{"formula": "dissociation of adsorbed SiH2Cl2 into SiH2Cl* and Cl* on Si-terminated Mo3Si(110)", "xc": "harmonic transition-state theory on rev-vdW-DF2", "remark": "this method missed its lab check on barriers", "log10 of the forward rate coefficient in s⁻¹ at 200 °C": 9.3, "log10 of the forward rate coefficient in s⁻¹ at 300 °C": 9.9, "log10 of the forward rate coefficient in s⁻¹ at 400 °C": 10.3, "log10 of the reverse rate coefficient in s⁻¹ per surface site at 300 °C, for unit coverages of the reacting species": 10.4, "log10 of the fraction of gas-phase collisions with the surface that lead to reaction at 300 °C": 0.0}
{"formula": "monoclinic P21/c Hf0.5Zr0.5O2 with 12.5% cation-site Y doping and 3.12% of O sites vacant for charge compensation", "case": "epitaxial constraint: polar phase (001), biaxial strain +2%, orientation of lowest energy for this phase, 1 SQS, Hf14Zr14Y4O62", "xc": "r2SCAN+rVV10", "effective coordination number of yttrium": 6.6, "average bond distance of Y to its bonded neighbors [Å]": 2.273, "effective coordination number of hafnium": 6.5, "average bond distance of Hf to its bonded neighbors [Å]": 2.119, "effective coordination number of zirconium": 6.5, "average bond distance of Zr to its bonded neighbors [Å]": 2.136}
{"formula": "orthorhombic PtSi", "sg": "Pnma", "xc": "RPBE", "remark": "not checked against measurements; the lattice has imaginary phonons at 295 K in one or more functionals", "ballistic conductance per unit area across the (111) plane [×10¹⁵ S/m²]": 0.444, "orientation-averaged ballistic conductance per unit area [×10¹⁵ S/m²]": 0.433}
{"formula": "HCl precursor or gas species adsorbed on hydroxylated anatase TiO2(001), terminal OH site density 4.7/nm²", "case": "molecularly adsorbed at 0.78 per nm²", "xc": "ωB97M-V//r2SCAN+rVV10", "remark": "not checked against measurements; the real surface's reconstruction is left out", "adsorption energy (negative if bound) [eV]": -0.38}
{"formula": "stack of SiO2 on Si(110) (model 2)", "case": "interface ID: 1", "xc": "r2SCAN", "remark": "one small model of the interface; the same calculation in HSE06 missed its lab check", "valence band discontinuity, E_v(Si) − E_v(amorphous SiO2) [eV]": 3.02, "conduction band offset (CBO) of amorphous SiO2 relative to Si, positive if the amorphous SiO2 CBM is higher [eV]": 2.59}
{"formula": "F⁻-mediated splitting of Ge(SiH3)F2-SiH3 (SiGe model cluster) at its Ge–Si bond under aqueous conditions", "case": "3 added explicit waters, c(etchant) = 1 mol/L, along the associative path", "xc": "LC-ωPBE-D3(BJ)/SMD//B3LYP-D4", "remark": "this method missed its lab check", "Gibbs free energy of the reactant complex relative to the separated reactants at 25 °C [kJ mol⁻¹]": 29.4, "free energy of the Ge–F bond-forming transition state TS1 relative to the isolated reactants at 25 °C [kJ mol⁻¹]": 43.4, "Gibbs energy change from the separated reactants to the first intermediate (adduct) at 25 °C [kJ mol⁻¹]": 13.4, "Gibbs free energy change ΔG on going from the separated reactants to the second TS (Ge–O bond formation) at 25 °C [kJ mol⁻¹]": 77.5, "ΔG(IM2) relative to isolated reactants (adduct, T = 25 °C) [kJ mol⁻¹]": 74.4, "TS3 free energy vs. free reactants (Ge-Si bond rupture, 25 °C) [kJ mol⁻¹]": 151.4}
{"formula": "zincblende InP", "sg": "#216", "case": "indium vacancy, charge -2, spin 1/2, about C3v symmetry, nucleus: P with 4 In at 2.56 to 2.58 Å, 4.08 Å from the atom with the most spin, mean of 3 alike", "xc": "r2SCAN on HSE06 geometries", "remark": "the isotropic part lacks core polarization", "A_iso(³¹P) [MHz]": 40.3, "dipolar ³¹P hyperfine coupling T (A∥ = A_iso + 2T) [MHz]": 15.5}
{"formula": "amorphous SiO2 with 4.1 OH per nm²", "case": "reaction O-H* + Mo(PhEt)2 → O-Mo(PhEt)(PhEt·H)* (Mo(PhEt)2 = bis(ethylbenzene)molybdenum) at a full inhibitor layer of trimethoxy(propyl)silane (bound by Si(nPr)(OMe)3 + H* → SiC5H13O2* + CH4O; 2.8 per nm²), less one molecule per cell,, 1.45 nm² cell", "xc": "r2SCAN+rVV10", "remark": "not checked against measurements; an unconfirmed saddle; one patch of a glass that a learned potential made; the slab has a lower form", "ΔE_TS (vs. separated reactants) [eV]": 0.69, "reaction barrier from the adsorbed state [eV]": 1.60, "inhibitor-induced shift in transition-state energy (inhibited minus uninhibited surface, each at its best site) [eV]": 0.79}
{"formula": "the aqueous cleavage of the Ge-H bond of Ge(GeH3)2F-H (a cluster model of germanium) by F⁻", "case": "3 further explicit waters, etchant at 1 mol/L, associative path", "xc": "LC-ωPBE-D3(BJ)/SMD//B3LYP-D4", "remark": "this method missed its lab check", "Gibbs free energy of the reactant complex relative to the separated reactants at 25 °C [kJ mol⁻¹]": 34.7, "ΔG(INT) vs. separated reactants (adduct, 25 °C) [kJ mol⁻¹]": 27.9, "ΔG(TS2, Ge–H cleavage + H transfer) vs. separated reactants at 25 °C [kJ mol⁻¹]": 167.6}
{"formula": "amorphous In-Ga-Zn oxide (In:Ga:Zn = 1:1:2)", "case": "Zn atom (bonded to 5 O; to 4 O without the defect; 3.89 Å from the defect) at an O vacancy holding one H (charge +1; as H on metal; the missing O was bonded to 1 In, 1 Ga and 2 Zn; nearest metals Zn at 1.9 Å, Ga at 1.9 Å, In at 2.2 Å, Zn at 2.4 Å and In at 3.4 Å)", "xc": "LAK on r2SCAN geometries", "remark": "such values missed their lab check; a learned potential made the glass", "C_Q(⁶⁷Zn) [MHz]": 16.0}
{"formula": "post-reactive complex for Al(CH3)3 + SiCl(OSiH3)3 → Al(CH3)2Cl + Si(CH3)(OSiH3)3 (gas phase)", "case": "singlet; second reactant: a molecular model of a chloride; surface modeled: silica", "xc": "ωB97X-D3(BJ)", "S − S(separated reactants) at 298 K and 1 bar [J/(mol K)]": -219.8, "r(Al–O) for the extra bond linking the two reactants [Å]": 1.97, "Al–O Mayer BO (additional inter-reactant bond)": 0.46, "sum of Hirshfeld charges on the atoms of the first reactant [e]": 0.00}
{"formula": "SiC", "sg": "#186", "case": "substitutional Sn on the Si site at the C core of the basal 30° Shockley partial dislocation, 4H polytype, Burgers vector 1/3⟨1-100⟩, line along ⟨11-20⟩, glide plane (0001), core structure: glide set, with its core atoms paired along the line, one defect per 12.3 Å of line", "xc": "HSE06 on r2SCAN geometries", "remark": "the same calculation in r2SCAN missed its lab check in Si", "binding energy to the dislocation (positive = attractive) at a Fermi level 0.46 eV above the VBM [eV]": 0.78, "binding energy to the dislocation (positive = attractive) at a Fermi level 2.39 eV above the VBM [eV]": 1.09}
{"formula": "hexagonal TiB2", "case": "structure optimized with r2SCAN", "xc": "HSE06 + Boltzmann transport with a constant relaxation time", "remark": "the same calculation in r2SCAN missed its lab check on Hall coefficients for a constant mean free path", "weak-field ordinary Hall coefficient at 295 K with the magnetic field along the a axis [×10⁻¹⁰ m³/C]": -27.0, "initial slope dρ_H/dB of the ordinary Hall resistivity at 295 K for B ∥ c (negative if electron-like) [×10⁻¹⁰ m³/C]": -17.8, "orientationally averaged weak-field ordinary Hall coefficient at 295 K [×10⁻¹⁰ m³/C]": -23.9}
{"formula": "adsorbate-free β-Si3N4(0001)", "case": "etch step CF3I(g) → CF2 (on 1 N) + F (on 1 Si) + I (on 1 Si) (CF3I breaking its C-I bond), supercell cross-section 1.50 nm²", "xc": "r2SCAN+rVV10", "remark": "the surface is metastable, as it has a lower form", "Δμ_⊥ per cell (initial surface → adsorbed products, outward positive) [e Å]": 0.15}
{"formula": "initially bare Cu(100), after adsorbing 11.8 H per nm²", "case": "reaction H(g) → H(surface), 1.01 nm² cell", "xc": "rev-vdW-DF2//r2SCAN+rVV10", "remark": "r2SCAN+rVV10 missed its lab check", "ΔE_r averaged over coverage from 0 to this value [eV]": -2.55}
{"formula": "isolated system of one neutral nitrogen atom and one neutral palladium atom", "case": "energies in the center-of-mass system, collision at zero impact parameter, lowest state found", "xc": "scalar-relativistic CCSD(T)", "remark": "not checked against measurements", "r_min at 1000 eV [Å]": 0.4309, "r_min at 3000 eV [Å]": 0.2793}
{"formula": "gaseous Pd(OH)⁻", "case": "singlet, anion of: hydroxopalladium", "xc": "ωB97X-D3(BJ)", "Hirshfeld charge q(Pd) [e]": -0.37, "Hirshfeld charge on the hydroxyl group [e]": -0.63}
{"formula": "amorphous HfO2 film surface with an areal OH density of 6.7/nm²", "case": "tetrakis(dimethylamido)hafnium adsorbed on a full inhibitor layer of CF3COOH (bound by CF3COOH + OH* → C2O2F3* + H2O; 4.2 per nm²), less one molecule per cell,, 1.19 nm² supercell, gas pressure 10 Pa", "xc": "transition-state theory on HSE06-D3(BJ)//r2SCAN+rVV10", "remark": "not checked against measurements; one patch of a glass that a learned potential made; with estimated vibrations", "lg θ_eq for molecular adsorption at 250 °C, with no reactions considered": -7.7}
{"formula": "wurtzite AlN", "sg": "#186", "case": "pair made of substitutional germanium on the aluminum site and a native nitrogen interstitial, charge 0, atom: Ge with 4 N at 1.75 to 1.89 Å, part of the defect", "xc": "r2SCAN", "ground-state Bader charge of Ge [e]": 2.00}
{"formula": "Mg-Ti co-doped h-BN-like AlN (25% Mg, 25% Ti of cation sites), constrained to be planar", "case": "zero stress, one Al24Mg12Ti12N48 special quasirandom structure (SQS)", "xc": "PBEsol", "remark": "not checked against measurements", "total energy difference with respect to the wurtzite phase [meV per formula unit]": -10.4}
{"formula": "ionizing electron–Ni(NH3) collision yielding NH3⁺ + Ni + 2e in the gas phase", "xc": "ωB97M-V//ωB97X-D3(BJ)", "remark": "not checked against measurements; a ground state's spin is unsure; spin-contaminated", "reaction threshold energy from thermochemistry at 0 K [eV]": 10.83}
{"formula": "heavily boron-doped InAs (F-43m, 1.1×10²¹ dopant atoms/cm³ on 6.25% of the indium sites)", "case": "periodic doping, neutral charge state, lattice vectors held at pristine r2SCAN+rVV10 values, SOC off", "xc": "HSE06 on r2SCAN geometries", "remark": "not checked against measurements", "impurity scattering potential for electrons (rms matrix element times cell volume) at q = 1.03 Å⁻¹ and 1.19 eV from the conduction band edge [eV Å³]": 53}
{"formula": "the reaction Mo(acac)3(g) + 3/2 SiH(CH3)3(g) → Mo(s) + 3 CH3CHCHC(CH3)O(g) + 3/2 SiH2(CH3)2(g) + 3/2 CO2(g)", "case": "acac: acetylacetonate", "xc": "r2SCAN+rVV10//rev-vdW-DF2", "remark": "this method missed its lab check, putting depositions too far uphill", "E_elec(products) − E_elec(reactants) [eV]": 4.23, "Δ_rG at 200 °C, p_i = 1 bar for every gas [eV]": 1.12, "Δ_rG at 300 °C, p_i = 1 bar for every gas [eV]": 0.53, "Δ_rG at 400 °C, p_i = 1 bar for every gas [eV]": -0.06}
{"formula": "alpha-GeTe", "case": "interstitial oxygen, each chemical potential set to the energy per atom of the pure element", "xc": "rev-vdW-DF2 with HSE06 band edges", "remark": "a lower state may be missing; not checked against measurements", "formation energy ΔE_f with the Fermi level at the center of the bandgap [eV]": -1.21, "preferred defect charge q with the electron chemical potential at mid-gap [e]": -2}